Zr₂ZnGa₃ (No. 69) by r²SCAN → V/N 17 Å3/atom
MnTeBr (No. 59) by r2SCAN+rVV10 → V/N 27 Å3/atom
TlRuH₂F₈ (No. 12) by r2SCAN+rVV10 → V/N 14 Å3/atom
PtRhTe₄ (No. 10) by r2SCAN+rVV10 → V/N 24 Å3/atom
Rh5PtGa4 (P4/mmm) by r²SCAN → V/N 14 Å3/atom
Mg₄Bi (No. 87) by r²SCAN → V/N 24 Å3/atom
CsCu2I2Cl (P21/m) by r2SCAN+rVV10 → V/N 30 Å3/atom
Mn₂Pt₉Sn (No. 123) by r²SCAN → V/N 15 Å3/atom
FeNi6Pt12 (R-3) by r²SCAN → V/N 14 Å3/atom
CrGeRuO6 (P42nm) by r2SCAN+U → V/N 10 Å3/atom
HgVBr3 (P-1) by r2SCAN+U+rVV10 → V/N 32 Å3/atom
VFe₅Si₂ (No. 166) by r²SCAN → V/N 11 Å3/atom